DFT results

At the PET-OMat-S (machine-learned potential) level, L10-ordered FePd shows an E_form of -0.1 eV per atom.
At the rVV10 level, AsB₂In₂N₃ in No. 25 shows an E_form of 0.7 eV per atom.
According to GGA-PBE, Mn₃NSn in No. 115 (remark: doubtful) has an E_form of -0.1 eV per atom.
At the revPBE level, ordered Mn₃Sn₀.₅Ge₀.₅ in No. 123 (remark: not the ground state; doubtful: it includes the strain energy of another functional's geometry) shows an E_form of 0.1 eV per atom.
According to GGA-PBE, ordered In₁.₅Al₀.₅O₃ in No. 146 (remark: doubtful: it includes the strain energy of another functional's geometry) has an E_form of -1.9 eV per atom.
According to MACE-MPA-0 (machine-learned potential), CoInNi₂Sb in No. 156 has an E_form of 0.0 eV per atom.
According to GGA-PBEsol, C₂TaTi in No. 186 has an E_form of -0.2 eV per atom.
According to LDA, ordered InTe₀.₅Se₀.₅ in No. 160 has an E_form of -0.4 eV per atom.
At the GGA-PBE level, BaZnNF in P4/nmm shows an E_form of -1.5 eV per atom.
According to MS2, Al₂Ru in No. 59 (remark: doubtful: it includes the strain energy of another functional's geometry) has an E_form of -0.2 eV per atom.
According to GGA-PBE, Mo₂Si₃Zr₃ in No. 193 has an E_form of -0.7 eV per atom.
According to GGA-PBE, ordered PbZr₀.₅Ti₀.₅O₃ in No. 225 has an E_form of -2.3 eV per atom.